{"formula": "cubic perovskite potassium iron trifluoride", "xc": "DFT (PBEsol)", "net magnetic moment μ [μB/atom]": 0.80}
{"formula": "Ni3In", "sg": "Pm-3m", "xc": "rSCAN", "average volume per atom [Å³/atom]": 12.6}
{"formula": "W4Se5Te3", "sg": "P3m1, no. 156", "case": "-1.5% uniaxial strain along [1-100], other dimensions held", "xc": "DFT-LDA", "calculated E_g [eV]": 0.54}
{"formula": "ScGa2N3", "sg": "P3m1, no. 156", "xc": "DFT-LDA", "formation energy [eV atom⁻¹]": -1.11}
{"formula": "W2Mo2SSe7", "sg": "P3m1", "case": "-1.5% biaxial strain in the (0001) plane, other dimensions held", "xc": "PBE+D3(BJ)", "directional harmonic mean hole mass ⟨1/m_h*⟩⁻¹ [m_e]": 1.115, "strain-induced change in total energy [meV per atom]": 7.034, "average in-plane stress (tensile positive) [GPa]": -3.835}
{"formula": "1T-hafnium disulphide", "sg": "P-3m1, no. 164", "case": "+3% biaxial strain in the (0001) plane, other dimensions held", "xc": "HSE06@PBE", "calculated minimum direct band gap [eV]": 2.819}
{"formula": "BiAlS3", "sg": "R3c, no. 161", "case": "at 0.5 GPa", "xc": "DFT (PBE)", "calculated minimum direct band gap [eV]": 1.817}
{"formula": "In2AlGaO6", "sg": "Cm, no. 8", "xc": "HSE06@PBE", "calculated minimum direct band gap [eV]": 3.020}